Simulation summary

Rb₂SeCl₄IBr in I4mm, no. 107, under +2.25% shear between [100] and [001] by DD-r2SCANH => calculated band gap 3.11 eV
SnSiAs₂ in I4̄2d, no. 122 by DFT (r2SCAN) => lowest zone-center optical phonon frequency (negative if imaginary) 48.15 1/cm
Rb2KInBr4 in P2/m by hybrid DFT (HSE06) => unit-cell parameter a 8.356 Å, lattice constant b 4.834 Å, c 8.376 Å, crystal density 3.354 g cm⁻³, mean nearest-neighbor separation 3.388 Å, cell angle beta (conventional cell) 109.4 degrees
LiFeBr4 in I-4 by DFT (r2SCAN) (remark: without LO-TO splitting) => top zone-centre optical mode 303 1/cm
AlB3As4 in R3m, at 16 GPa by hybrid DFT (HSE06) => atomic volume 14.1 Å³ per atom
NaMgSb in F4̄3m, no. 216 by WC => effective mass of electrons 0.09 mₑ
Ti₄SiC₂As in P6̄m2, no. 187 by r2SCAN+SOC => atomic volume 13.1 Å³ per atom
W2TiMoSe8 in Pmm2, +0.75% shear strain between [010] and [100] by r2SCAN+rVV10 => DOS within ~0.4 eV of EF 0.293 states/eV per atom, strain-induced change in total energy 0.048 meV atom⁻¹, stress in shear 0.099 GPa